Q: What does a photovoltaic cell's simulation (drift-diffusion from r2SCAN+rVV10 and HSE06, with an input set by hand) give for ordered Hg0.5Zn0.5S (space group Pna21, No. 33) (light: 638, lifetime: 1, gap: HSE06, bands: semilocal, electron mobility: 549, hole mobility: 25) (remark: with an input set by hand)?
A: The cell efficiency under the laser at 638 nm is 53.6 %, the open-circuit voltage under the laser at 638 nm is 1.33 V, the short-circuit current per watt under the laser at 638 nm is 476 mA/W and the fill factor under the laser at 638 nm is 85 %.

Task: estimate the a photovoltaic cell's simulation (drift-diffusion, with HSE06's gap and AMSET on r2SCAN's bands) result for ordered Mg0.5Hg0.5Se (space group I-42d, No. 122) (light: 638, lifetime: 1, gap: HSE06, bands: semilocal).
Answer: cell efficiency under the laser at 638 nm 47.6 %, open-circuit voltage under the laser at 638 nm 1.19 V, short-circuit current per watt under the laser at 638 nm 496 mA/W and fill factor under the laser at 638 nm 80 %